| crystal | case | method | remark | result |
|---|---|---|---|---|
| Ni3Nb on amorphous Al2O3 | - | r2SCAN meta-GGA | a learned potential made the glass; this method failed a lab check: effective work function on HfO₂ | effective work function 4.379 eV |
| nickel monosilicide on silicon(110), with Sr segregation | - | r²SCAN with HSE06 band edges | this method failed its lab check | electron barrier 0.38 eV; hole barrier 0.74 eV |
| titanium nitride (001)/PtCoO2(11−20) stack | - | r²SCAN+rVV10 | - | spacing 1.92 Å |
| F-43m AlSb(110) on I-42d CuInTe2(110), fit 2 | - | r²SCAN+rVV10 | this method missed its lab check | valence offset (film less substrate) -0.24 eV; conduction offset (film less substrate) 0.72 eV |
| full-Heusler Co2FeSi(110) deposited on orthorhombic scandium(III) telluride (001) | - | r²SCAN+rVV10 | - | shortest distance across 2.57 Å; interface dipole 0.23 eV |
| TiSi(101)/Si(001) interface with C substituted for Si | 0.84 x 10^14 cm^-2 | r2SCAN meta-GGA | another sort of site lies lower; an idealized interface; this method failed its lab check | segregation energy (from the interior of Si) -0.13 eV; segregation energy (from the interior of TiSi) -0.77 eV; shift of the electron barrier (doped less clean) 0.01 eV |
| In0.625Al0.375As0.75Sb0.25/Ga0.5625Al0.4375Sb interface, pseudomorphic on GaSb(001) | - | HSE06 + SOC | - | electron barrier from the first layer into the second 0.735 eV; hole barrier from the first layer into the second -0.292 eV; theoretical first layer's gap 0.676 eV; theoretical second layer's gap 1.120 eV |
| hexagonal boron nitride (0001) deposited on hexagonal titanium(0001) | - | r²SCAN+rVV10 | an idealized interface; this method failed its lab check | inverse interface capacitance with relaxed ions -5.9 m²/F; added equivalent oxide thickness with relaxed ions -2.0 Å |
| crystalline Mo3HfN4/a-ZrO2 stack, with 4.5 interfacial O atoms per nm² | - | r2SCAN meta-GGA | a learned potential made the glass | work function of the parted electrode 6.015 eV |
| GaP0.375As0.625/aluminum phosphide interface, pseudomorphic on Al0.1875Ga0.8125P(001) | - | HSE06 + SOC | - | electron barrier from the first layer into the second -0.604 eV; hole barrier from the first layer into the second 1.088 eV; theoretical first layer's gap 1.728 eV; theoretical second layer's gap 2.213 eV |
| antifluorite potassium sulfide (111) deposited on tetragonal germanium dioxide (101) | - | r²SCAN+rVV10 with HSE06 band edges | - | valence offset (film less substrate) 2.67 eV; conduction offset (film less substrate) 2.28 eV |
| Ga0.8125Al0.1875N/In0.125Al0.75Ga0.125N interface, pseudomorphic on GaN(0001) | - | HSE06 + SOC | - | electron barrier from the first layer into the second 0.293 eV; theoretical first layer's gap 3.572 eV; theoretical second layer's gap 4.084 eV |